{"formula": "SiMe3Cl adsorbed on hydroxylated monoclinic ZrO2(001), with 7.5 bridging OH per nm²", "case": "coverage 0.93 per nm², intact", "xc": "HSE06-D3//r2SCAN+rVV10", "remark": "not checked against measurements; at best metastable, as a reacted form is lower in r2SCAN+rVV10", "energy of adsorption, negative when adsorption is favorable [eV]": -0.74}